Formula & Symmetry & System & Theory & Remark & Result & experimental value \\
\hline
α-arsenic telluride & - & $\mathrm{Bi_{Te}}$ (site 1 of 3), 5.56% Bi doping & rVV10 & - & lattice parameter a 14.13 Å; lattice constant b 4.171 Å; c 10.33 Å; average bond length at the dopant site (3 nearest neighbors) 2.930 Å; change in average atomic volume -0.919 % & - \\
rhombohedral Mg$_{4}$PtSi$_{2}$(11$\bar{2}$0) & R$\bar{3}$m & 6.6 Å slab & HSE06 & - & density of states within about 0.2 eV of the Fermi energy 0.320 states/eV per atom & - \\
monoclinic Pb$_{3}$SSe$_{2}$(100) & P2$_{1}$/m & 14.8 Å slab & vdW-DF-C09 & - & EA 4.04 eV & - \\
Pt$_{4}$Ni$_{5}$ & - & (100) surface slab, t$_{film}$ ≈ 8 Å, surface ∥ parent {110}_cubic & HSEsol & doubtful: the cells may be in different spin or electronic states, so their differences needn't come from the stated change & net magnetic moment μ 0.75 μ_B/atom & - \\
monoclinic cesium diuranate & C2/m & neutral $\mathrm{v_{O}}$ (4-fold site), 33-atom simulation cell & HSE06 & doubtful: differences from other cells or methods may come from unequal k-meshes, smearings or other settings & maximum site-projected spin moment 0.810 μB & - \\
4H-silver & P6$_{3}$/mmc & - & AM05 & - & density of states within about 0.4 eV of the Fermi energy 0.286 states/eV per atom & - \\
rhombohedral LaBiFe$_{2}$O$_{6}$ & R32 & - & r2SCAN & - & density of states within about 0.4 eV of the Fermi energy 0.183 states/eV per atom; near-E$_{F}$ spin polarization -33.78 %; maximum site-projected spin moment 4.138 μB & - \\
orthorhombic Ag$_{2}$TeSe$_{4}$ & Pbam & $\mathrm{Sb_{Se}}$ (2-fold site), 1/16 substitution & LDA & doubtful: it includes the strain energy of another functional's geometry & substitution energy -0.19 eV & - \\
orthorhombic tantalum pentoxide & Cmmm & $\mathrm{S_{O}}$ (site 3 of 3), 1/30 substitution & r2SCAN+D3(BJ)-ATM & - & calculated largest E$_{g}$ near the Fermi energy 2.096 eV; calculated electronic gap between occupied and empty levels 2.096 eV & undoped Ta2O5 (phase not stated): band gap 4.0 eV (approximate) \\
CaTiN2 & Pmmn & (100) surface, 5.4 Å film & optB88-vdW & - & EA 2.25 eV & - \\
rhombohedral Hf$_{2}$InN & R$\bar{3}$m & $\mathrm{As_{N}}$, 1/7 substitution & SCAN+rVV10 & - & density of states within about 0.4 eV of the Fermi energy 0.379 states/eV per atom & - \\
orthorhombic MnFeGe(010) & Pmmn & 3.8 Å slab & mBEEF & - & calculated band gap 0.00 eV & - \\
tetragonal MnAgIn$_{2}$Se$_{4}$ & I$\bar{4}$2m & - & LDA & - & density of states within about 0.4 eV of the Fermi energy 0.356 states/eV per atom; near-E$_{F}$ spin polarization -47.01 %; maximum site-projected spin moment 3.970 μB & - \\
orthorhombic CoPt$_{3}$Cu$_{2}$(110) & Pmm2 & 4.3 Å slab & r2SCAN & - & net magnetic moment μ 0.52 μ_B/atom & - \\
FrRb2Ag3As2 & R-3m & Se substituting for As, 1 in 8 & r2SCAN+D3(BJ) & - & calculated largest E$_{g}$ near the Fermi energy 1.453 eV; calculated electronic gap between occupied and empty levels 0.000 eV & - \\
tetragonal Mg$_{3}$ZnO$_{4}$ & P4/nmm & $\mathrm{F_{O}}$ (site 1 of 4), 6.25% F doping & r2SCAN & - & lattice parameter a 3.002 Å; c 17.17 Å; average bond length at the dopant site (6 nearest neighbors) 2.208 Å; change in average atomic volume 2.767 % & - \\
hexagonal SrPtAs(11$\bar{2}$0) & P$\bar{6}$m2 & 4.3 Å slab & HSE06 & - & workfunction 3.77 eV & - \\
rhombohedral Ti$_{6}$WO$_{12}$(10$\bar{1}$1) & R$\bar{3}$ & 11.3 Å slab & HSE12 & - & net magnetic moment μ 0.11 μ_B/atom & - \\
Ag2V3S6Te & P-62m & N substituting for S (4-fold site), 16.7% N & r2SCAN & - & lattice parameter a 5.452 Å; c 7.934 Å; average bond length at the dopant site (4 nearest neighbors) 2.063 Å; change in average atomic volume -4.168 % & - \\
Hf2AlN MAX phase & P63/mmc & - & PBEsol & - & elastic constant C$_{33}$ 273.8 GPa; elastic constant C$_{44}$ 130.0 GPa; Voigt-Reuss-Hill Poisson ratio ν$_{VRH}$ 0.216; aggregate compressional wave velocity V$_{P}$ 5.442 km s⁻¹; polycrystalline shear wave velocity 3.276 km s⁻¹; Debye characteristic temperature from elastic data 433.4 K & - \\
hexagonal Sc$_{2}$GeN & P6$_{3}$/mmc & - & PET-OMat-S (machine-learned potential) & - & elastic constant C$_{44}$ 80.31 GPa; Voigt-Reuss-Hill Poisson ratio ν$_{VRH}$ 0.226; aggregate compressional wave velocity V$_{P}$ 6.739 km s⁻¹; polycrystalline shear wave velocity 4.012 km s⁻¹; Debye characteristic temperature from elastic data 529.8 K & - \\
tetragonal MgCoB & P4/nmm & neutral $\mathrm{v_{Co}}$, 24-atom simulation cell & HSE06 & - & density of states within about 0.4 eV of the Fermi energy 0.207 states/eV per atom & - \\
Ru$_{2}$Co$_{3}$ & - & (001) surface slab, approximately 13 Å thick, {110} in cubic notation, with iridium replacing the outermost ruthenium & HSE06 & - & calculated band gap 0.00 eV & - \\
tetragonal Mg$_{12}$PdIn$_{3}$ & P4/mmm & $\mathrm{Ca_{Mg}}$ (site 1 of 5), 8.33% Ca doping & r2SCAN & - & lattice parameter a 4.380 Å; c 18.37 Å; average bond length at the dopant site (12 nearest neighbors) 3.163 Å; change in average atomic volume 4.481 % & - \\
MnAu2Ga & Fm-3m & Ge substituting for Ga, 1 in 8 & BEEF-vdW & doubtful & net spin magnetization integrated over the cell 33.7 μB & - \\
rhombohedral Pd$_{2}$NiAu(10$\bar{1}$0) & R$\bar{3}$m & 4.8 Å slab & HSE06 & doubtful: it includes the strain energy of another functional's geometry & specific surface energy 1.49 J/m2 & - \\
MgCeNi4 & F-43m & Ca substituting for Mg, 1 in 8 & HSE06 & doubtful: the moment doesn't fit the electron count, so bands are partly filled on this k-mesh & calculated electronic gap between occupied and empty levels 0.000 eV; net spin magnetization integrated over the cell 2.75 μB; maximum site-projected spin moment 0.613 μB & - \\
monoclinic Be$_{2}$Zn$_{3}$SSe$_{4}$(010) & Cm & 5.7 Å slab & HISS & doubtful: it includes the strain energy of another functional's geometry & specific surface energy 0.46 J/m2 & - \\
monoclinic Mg$_{2}$CdHgSe$_{4}$ & Cm & - & r2SCAN & - & direction-averaged hole mass m$_{h}$ (harmonic mean) 0.391 m_0; Voigt–Reuss–Hill shear modulus 16.04 GPa; Young's modulus (Voigt–Reuss–Hill average) 43.50 GPa; E$_{mix}$ (ref. MgCdSe$_{2}$ and MgHgSe$_{2}$, both Cm) 0.569 meV atom⁻¹; Voigt-Reuss-Hill Poisson ratio ν$_{VRH}$ 0.356; aggregate compressional wave velocity V$_{P}$ 3.756 km s⁻¹ & - \\
cubic PuRh$_{3}$ & Pm$\bar{3}$m & $\mathrm{Ni_{Rh}}$, 1/24 substitution & PBEsol & - & lattice parameter a 3.964 Å; average bond length at the dopant site (12 nearest neighbors) 2.774 Å; change in average atomic volume 2.222 % & - \\
monoclinic ScGa$_{4}$Al$_{3}$N$_{8}$ & Cm & neutral $\mathrm{v_{Ga}}$ (site 4 of 4), supercell size: 32 atoms, reference: pure elements & r2SCAN+D3(BJ) & - & defect formation energy 7.69 eV & - \\
tetragonal V$_{4}$Cr$_{3}$Ir & P4/mmm & - & r2SCAN & - & lattice parameter a 4.136 Å; c 5.861 Å & - \\